First-principles data

crystal	space group	theory	result
Ta5Ni	C2/m	r²SCAN	theoretical density 15.82 g/cm3; mean nearest-neighbour (NN) spacing 2.761 angstrom; a 10.27 angstrom; lattice constant b 3.312 angstrom; lattice parameter c 6.263 angstrom; cell angle beta (conventional cell) 108.3 degrees
BiSbIn₂O₆	No. 146	GGA-PBEsol	theoretical density 7.522 g/cm3; mean nearest-neighbour (NN) spacing 2.115 angstrom; a 5.854 angstrom; mean separation ⟨d⟩ between bismuth and its 6 closest neighbors 2.415 angstrom; mean separation ⟨d⟩ between antimony and its 6 closest neighbors 2.356 angstrom